Calculated properties

## PbSnTe2 [R-3m, rhombohedral]
r2SCAN results
density ρ: 7.16 g/cm³
signed distance to the hull of all other phases (positive above): 4 meV/atom
atomisation energy per atom: 3.02 eV/atom

## CdIn4SSb4 [R3m, rhombohedral]
r2SCAN+rVV10 results
density ρ: 5.51 g/cm³
signed distance to the hull of all other phases (positive above): 36 meV/atom
atomisation energy per atom: 2.90 eV/atom

## Sr2Pd3Bi5 [Ibam]
r2SCAN+rVV10 results
density ρ: 9.48 g/cm³
signed distance to the hull of all other phases (positive above): 73 meV/atom
atomisation energy per atom: 3.53 eV/atom
electronic DOS g(E_F): 0.48 per eV per atom

## CNY4 [C2/m, monoclinic]
r2SCAN results
density ρ: 4.81 g/cm³
signed distance to the hull of all other phases (positive above): 32 meV/atom
atomisation energy per atom: 5.64 eV/atom
electronic DOS g(E_F): 0.56 per eV per atom

## CaCdSe2 [Pmn21]
r2SCAN+rVV10 results
density ρ: 4.10 g/cm³
signed distance to the hull of all other phases (positive above): 193 meV/atom
atomisation energy per atom: 3.58 eV/atom

## ordered Hf0.2Zr0.8N [I4/m, tetragonal]
PBEsol results
density ρ: 8.69 g/cm³
signed distance to the hull of all other phases (positive above): 13 meV/atom
electronic DOS g(E_F): 0.32 per eV per atom

## Li4Co3Ti3Nb2O16 [Cm]
r2SCAN+U results
density ρ: 4.42 g/cm³
signed distance to the hull of all other phases (positive above): 28 meV/atom

## CsErTe3Zn [Cmcm, orthorhombic]
HSEsol results
density ρ: 5.94 g/cm³
signed distance to the hull of all other phases (positive above): -21 meV/atom
lab value: density = 5.916 g/cm³ (orthorhombic, 153 K, calculated from X-ray cell)

## PbBiO2I [Cmcm]
r2SCAN results
density ρ: 8.35 g/cm³
signed distance to the hull of all other phases (positive above): -49 meV/atom
atomisation energy per atom: 3.63 eV/atom

## HoNiSb2 [P4/nmm, tetragonal]
r2SCAN results
density ρ: 8.87 g/cm³
signed distance to the hull of all other phases (positive above): 66 meV/atom
electronic DOS g(E_F): 0.53 per eV per atom

## Cu2SSnTe3Zn [Cm, monoclinic]
r2SCAN+rVV10 results
density ρ: 5.84 g/cm³
signed distance to the hull of all other phases (positive above): 62 meV/atom
atomisation energy per atom: 3.31 eV/atom
electronic DOS g(E_F): 0.01 per eV per atom

## Ga2O7Ti2 [P-1, triclinic]
r2SCAN+U results
density ρ: 4.55 g/cm³

## L12 MnZn3 [Pm-3m, cubic]
r2SCAN results
density ρ: 7.54 g/cm³
signed distance to the hull of all other phases (positive above): -20 meV/atom
atomisation energy per atom: 2.01 eV/atom
electronic DOS g(E_F): 0.37 per eV per atom

## Ba2Si5N8 [Pmn21]
r2SCAN results
density ρ: 4.63 g/cm³
signed distance to the hull of all other phases (positive above): -18 meV/atom
atomisation energy per atom: 5.75 eV/atom

## B2CoMn [Pmc21, orthorhombic]
r2SCAN results
density ρ: 7.01 g/cm³
signed distance to the hull of all other phases (positive above): 63 meV/atom
atomisation energy per atom: 5.40 eV/atom
electronic DOS g(E_F): 0.39 per eV per atom

## Ba5O13V3 [P63/m, hexagonal]
r2SCAN results
density ρ: 4.62 g/cm³
signed distance to the hull of all other phases (positive above): 46 meV/atom
atomisation energy per atom: 5.94 eV/atom

## CoGa4Al [I4/mcm]
r2SCAN results
density ρ: 6.58 g/cm³
signed distance to the hull of all other phases (positive above): 36 meV/atom
atomisation energy per atom: 3.42 eV/atom
electronic DOS g(E_F): 0.38 per eV per atom

## CdO6Pb2Te [C2/c, monoclinic]
r2SCAN results
density ρ: 8.83 g/cm³
signed distance to the hull of all other phases (positive above): 5 meV/atom
atomisation energy per atom: 3.88 eV/atom
lab value: CdO6Pb2Te (monoclinic): density = 8.932 g/cm³ (calculated from X-ray cell)

## Al2BeN4Si [I-42m, tetragonal]
r2SCAN+rVV10 results
density ρ: 3.26 g/cm³
signed distance to the hull of all other phases (positive above): 50 meV/atom
atomisation energy per atom: 5.94 eV/atom

## CdIn2S2Se2 [F-43m, cubic]
r2SCAN+rVV10 results
density ρ: 5.43 g/cm³
signed distance to the hull of all other phases (positive above): 16 meV/atom
atomisation energy per atom: 3.33 eV/atom

## LiNiO4Ti [Imma, orthorhombic]
r2SCAN+U results
density ρ: 4.17 g/cm³
signed distance to the hull of all other phases (positive above): 42 meV/atom

## perovskite NdO3Rh [Pnma, orthorhombic]
HSE06 results
density ρ: 8.15 g/cm³
signed distance to the hull of all other phases (positive above): -97 meV/atom

## In2P4SnZn [I-42m, tetragonal]
r2SCAN+rVV10 results
density ρ: 4.67 g/cm³
signed distance to the hull of all other phases (positive above): 8 meV/atom
atomisation energy per atom: 3.38 eV/atom

## LaRhSe3 [Pnma, orthorhombic]
r2SCAN results
density ρ: 7.13 g/cm³
signed distance to the hull of all other phases (positive above): 4 meV/atom
atomisation energy per atom: 4.82 eV/atom

## Au2BeGeSe4 [I-4, tetragonal]
r2SCAN results
density ρ: 7.23 g/cm³
signed distance to the hull of all other phases (positive above): 131 meV/atom
atomisation energy per atom: 3.33 eV/atom

## AgGe2Sr [Cmcm, orthorhombic]
r2SCAN results
density ρ: 6.15 g/cm³
signed distance to the hull of all other phases (positive above): 70 meV/atom
atomisation energy per atom: 3.49 eV/atom
electronic DOS g(E_F): 0.26 per eV per atom

## Ag6MgSn [P-6m2, hexagonal]
r2SCAN+rVV10 results
density ρ: 9.18 g/cm³
signed distance to the hull of all other phases (positive above): 21 meV/atom
atomisation energy per atom: 3.06 eV/atom
electronic DOS g(E_F): 0.32 per eV per atom

## Cd3Ti4 [I4/mmm, tetragonal]
r2SCAN results
density ρ: 6.79 g/cm³
signed distance to the hull of all other phases (positive above): 10 meV/atom
atomisation energy per atom: 3.20 eV/atom
electronic DOS g(E_F): 0.59 per eV per atom

## HfIr4Mg3 [P4/mmm, tetragonal]
r2SCAN results
density ρ: 13.80 g/cm³
signed distance to the hull of all other phases (positive above): 9 meV/atom
atomisation energy per atom: 5.65 eV/atom
electronic DOS g(E_F): 0.32 per eV per atom

## Ca2Ga7Zn [P-4m2, tetragonal]
r2SCAN results
density ρ: 5.40 g/cm³
signed distance to the hull of all other phases (positive above): 1 meV/atom
atomisation energy per atom: 2.98 eV/atom
electronic DOS g(E_F): 0.21 per eV per atom

## B4Mg [Pnma, orthorhombic]
LDA results
density ρ: 2.61 g/cm³
signed distance to the hull of all other phases (positive above): -2 meV/atom
lab value: density = 2.495 g/cm³ (pycnometry)

## TaTe2 [P63/mmc, hexagonal]
LDA results
density ρ: 9.52 g/cm³
signed distance to the hull of all other phases (positive above): 50 meV/atom
electronic DOS g(E_F): 1.14 per eV per atom
lab value: TaTe2 (monoclinic, C2/m): density = 9.4 g/cm³ (298 K)